First-principles data

InGaZnO4 with an amorphous structure, In atom (bonded to 4 O; 2.97 Å from the defect) at an O vacancy holding two H (charge +2; as one H on metal and a hydroxyl; the missing O was bonded to 3 In and 1 Zn; nearest metals Zn at 1.7 Å, In at 2.2 Å, In at 2.3 Å, In at 2.5 Å and Zn at 3.0 Å)
functional: HSE06 on r2SCAN geometries
remark: such values missed their lab check, which had only other elements; a learned potential made the glass
quadrupole coupling C_Q of ¹¹⁵In: 289 MHz